Computed values

Task: estimate the LDA result for WPd2 (space group Immm).
Answer: DOS within ~0.2 eV of E_F 0.564 states/eV per atom, mean Fermi speed 5.017 10⁵ m/s, modulus of rigidity (Hill average) 128.7 GPa, Hill Young's modulus E_H 336.4 GPa, Poisson's ratio ν_H in the Hill approximation 0.307 and polycrystalline longitudinal sound velocity 5.478 km/s

Q: What does r2SCAN+SOC give for Ta6Nb (space group R-3)?
A: The DOS within ~0.2 eV of E_F is 1.369 states/eV per atom.

Task: estimate the revTPSS result for VAg (space group P4/nmm) (at 16 gigapascals).
Answer: DOS within ~0.2 eV of E_F 0.992 states/eV per atom and mean Fermi speed 3.067 10⁵ m/s

Q: What does HSE12 give for Hf2Nb2N3 (space group Imm2) (on the lattice of Hf2W2N3)?
A: The DOS within ~0.2 eV of E_F is 0.278 states/eV per atom.

Task: estimate the LDA result for MgGe2 (space group R-3m).
Answer: DOS within ~0.2 eV of E_F 0.261 states/eV per atom and mean Fermi speed 8.014 10⁵ m/s

Q: What does rVV10 give for In₃Te₄ (space group R3̄m)?
A: The DOS within ~0.2 eV of E_F is 0.278 states/eV per atom.

Q: What does LDA give for Y₂Sc₂Se₃S (space group Pm) (-3% isotropic strain within the (001) plane)?
A: The DOS within ~0.2 eV of E_F is 0.298 states/eV per atom, the strain energy E_s is 18.34 meV per atom and the mean in-plane normal stress in the tension-positive convention is -4.934 GPa.

Q: What does PBEsol+SOC give for WTiSi3C5 (space group P3m1) (-2.4% uniaxial strain along [11-20], other dimensions held) (remark: doubtful: the cells may differ in a second way, such as a distortion that only some of them made, so their differences needn't come from the stated change)?
A: The DOS within ~0.2 eV of E_F is 0.247 states/eV per atom.

Task: estimate the OFR2 result for Re2CoGa (space group F-43m).
Answer: DOS within ~0.2 eV of E_F 0.321 states/eV per atom, mean Fermi speed 3.408 10⁵ m/s, spin polarisation in the vicinity of the Fermi level 30.71 % and maximum local spin moment 1.429 Bohr magnetons

Task: estimate the SCAN result for TiMo₂ (space group Cmcm).
Answer: DOS within ~0.2 eV of E_F 0.836 states/eV per atom

Q: What does r2SCAN+SOC give for AgAl₃ (space group C2/c) (at the lattice parameters of CuAl₃)?
A: The DOS within ~0.2 eV of E_F is 0.330 states/eV per atom.

Task: estimate the GGA-PBEsol result for Ag.
Answer: DOS within ~0.2 eV of E_F 0.263 states/eV per atom, mean Fermi speed 14.19 10⁵ m/s, polarization-averaged intraband plasma energy 9.198 eV and ⟨ρλ⟩ (orientational average) 8.357 10⁻¹⁶ Ω m²
Experimentally, it has a plasma energy of 9.1 eV (300 K, infrared Drude fit).

Q: What does GGA-PBEsol give for La2Co2PbSi (space group P4mm)?
A: The DOS within ~0.2 eV of E_F is 0.665 states/eV per atom, the spin polarisation in the vicinity of the Fermi level is 16.76 %, the modulus of rigidity (Hill average) is 26.09 GPa, the Hill Young's modulus E_H is 69.14 GPa, the second-order elastic constant C11 is 121.1 GPa and the second-order elastic constant C12 is 42.69 GPa.

Task: estimate the LDA result for NbPd₅Zn (space group P4/mmm).
Answer: DOS within ~0.2 eV of E_F 0.203 states/eV per atom

Q: What does HSE06 give for Y₂PdAg (space group Fm3̄m)?
A: The DOS within ~0.2 eV of E_F is 0.547 states/eV per atom and the mean Fermi speed is 7.266 10⁵ m/s.

Task: estimate the HISS result for NbW₃MoC₅ (space group P3m1).
Answer: DOS within ~0.2 eV of E_F 0.192 states/eV per atom

Q: What does GGA-PBEsol give for MnAu₂ (space group I4/mmm) (at the lattice parameters of TiAu₂)?
A: The DOS within ~0.2 eV of E_F is 0.337 states/eV per atom, the mean Fermi speed is 7.663 10⁵ m/s, the spin polarisation in the vicinity of the Fermi level is -6.18 % and the maximum local spin moment is 3.915 Bohr magnetons.
In the lab, unstrained MnAu2 (tetragonal, I4/mmm) shows an ordered moment of 3.04 μB (for Mn, 290 K).

Task: estimate the r²SCAN result for RhCu₂Mg₃ (space group P4/mmm).
Answer: DOS within ~0.2 eV of E_F 0.317 states/eV per atom

Task: estimate the r²SCAN result for FeNi5 (space group P4/mmm).
Answer: DOS within ~0.2 eV of E_F 0.952 states/eV per atom, spin polarisation in the vicinity of the Fermi level -72.53 % and maximum local spin moment 2.980 Bohr magnetons

Task: estimate the r²SCAN result for Ti₂RuZn (space group P4/mmm).
Answer: DOS within ~0.2 eV of E_F 0.396 states/eV per atom and mean Fermi speed 3.326 10⁵ m/s

Q: What does r²SCAN give for Mn2FeAl (space group P4/mmm) (on the lattice of Mn2FeGa) (remark: doubtful: it relaxed to a cell whose proportions differ from the given one's by over 8%)?
A: The DOS within ~0.2 eV of E_F is 0.483 states/eV per atom, the mean Fermi speed is 3.092 10⁵ m/s, the spin polarisation in the vicinity of the Fermi level is -59.88 % and the maximum local spin moment is 3.432 Bohr magnetons.

Task: estimate the PBEsol+U result for Lu₂B (space group Fm3̄m).
Answer: DOS within ~0.2 eV of E_F 0.774 states/eV per atom and mean Fermi speed 3.573 10⁵ m/s

Q: What does LDA give for MgTiAuCu (space group F4̄3m) (at the lattice parameters of MgTiAuAg)?
A: The DOS within ~0.2 eV of E_F is 0.642 states/eV per atom and the mean Fermi speed is 3.486 10⁵ m/s.

Task: estimate the HSE06 result for Ti5WSb2 (space group P-4m2) (remark: doubtful: the average over energy may be far from the value at the Fermi level itself, and can even change the other way).
Answer: DOS within ~0.2 eV of E_F 1.000 states/eV per atom

Task: estimate the LDA result for Co₂NiZnN (space group P4/mmm).
Answer: DOS within ~0.2 eV of E_F 1.035 states/eV per atom, spin polarisation in the vicinity of the Fermi level -7.99 % and maximum local spin moment 0.551 Bohr magnetons

Task: estimate the HSE06 result for Ca3AgGa2 (space group P4/mmm).
Answer: DOS within ~0.2 eV of E_F 0.414 states/eV per atom

Q: What does r²SCAN give for ordered Ge₀.₅Si₂.₅C (space group P3m1)?
A: The DOS within ~0.2 eV of E_F is 0.178 states/eV per atom.

Q: What does LDA (VWN) give for Y2CuO2 (space group I4/mmm) (on the lattice of Y2AuO2)?
A: The DOS within ~0.2 eV of E_F is 0.234 states/eV per atom.

Q: What does TASK give for NbSnS2Se2 (space group P-6m2) (at 0.5 GPa)?
A: The DOS within ~0.2 eV of E_F is 0.612 states/eV per atom.

Task: estimate the r²SCAN result for CuSiSO₂ (space group Pmc2₁) (at 4 gigapascals).
Answer: DOS within ~0.2 eV of E_F 0.292 states/eV per atom, spin polarisation in the vicinity of the Fermi level -71.05 % and maximum local spin moment 0.252 Bohr magnetons

Q: What does GGA-PBEsol give for Hf₄RhIn (space group P4/mmm)?
A: The DOS within ~0.2 eV of E_F is 0.691 states/eV per atom, the modulus of rigidity (Hill average) is 55.17 GPa, the Hill Young's modulus E_H is 145.1 GPa, the second-order elastic constant C11 is 208.0 GPa, the second-order elastic constant C12 is 88.25 GPa and the second-order elastic constant C13 is 112.6 GPa.

Q: What does WC give for MgTi (space group P6̄m2)?
A: The DOS within ~0.2 eV of E_F is 0.808 states/eV per atom.